Simulation summary

Li4PaS4 (C2/m) by r²SCAN → E_above_hull 2 meV/atom, cohesive energy per atom 4.37 eV atom⁻¹, ρ_calc 3.16 g/cm3, E_form (SOC) -1.646 eV atom⁻¹
Sc9ZrAl2 (P4/mmm) by r²SCAN → V_zz at the Zr nucleus 2.35 ×10²¹ V/m², asymmetry parameter of the electric field gradient at Zr 0.00, magnitude of the Zr quadrupole coupling constant 10.0 MHz, highest Zr NQR frequency 3.00 MHz, V_zz at the Al nucleus 0.55 ×10²¹ V/m², asymmetry parameter of the electric field gradient at Al 0.00
YAsO (Imm2) by r²SCAN → ρλ product along the least favorable axis 229 ×10⁻¹⁶ Ω m²
BaPtF6 (R-3) by r²SCAN → C11 79.2 GPa, C12 22.7 GPa, C13 22.5 GPa, C33 116 GPa, C44 20.1 GPa, C14 -0.6 GPa
ZnSn2 (Fm-3m) by r²SCAN → unscreened free-electron (Drude) plasma energy 7.92 eV, energy of the lowest plasmon mode 13.13 eV, plasmonic quality factor −ε_1/ε_2 at 633 nm 3.9, absorptance averaged over the solar spectrum in the opaque limit 12 %, visible light transmittance of a 10 nm film 28 %, mean ε2 over 800–2500 nm (interband only, no Drude term) 44
NbNi14Cu (P4/mmm) by r²SCAN → nearest-neighbour spacing d(Ni–Ni) 2.45 Å, d_NN(Nb–Ni) 2.50 Å, d_NN(Ni–Cu) 2.50 Å
Ag2InGa6 (C2/m) by r²SCAN → occupation n_4d per Ag atom 9.7, E_F-referenced center of mass of the occupied Ag 4d partial DOS -5.49 eV, occupation n_5s per In atom 1.2, E_F-referenced center of mass of the occupied In 5s partial DOS -5.15 eV, occupation n_5p per In atom 1.8, E_F-referenced center of mass of the occupied In 5p partial DOS -3.79 eV
UIrGa5 (P4/mmm) by r²SCAN → ρλ product along the least favorable axis 125 ×10⁻¹⁶ Ω m²